Calculated properties

When the reaction Si-H + CH3OH → Si-OCH3 + H2 of one molecule with one Si-H bond in hydrogenated amorphous silicon carbide (SiC:H) with 42% H (modelled as Si40C44H60) (at one 1.49 Å bond picked as typical, with the attacked Si bonded to 1 H and 3 C, and the leaving H to 1 Si, in the product) is calculated with r2SCAN+rVV10 (remark: the glass is a bond-switching model), the separation between the Si under attack and the incoming molecule's O is 1.64 Å.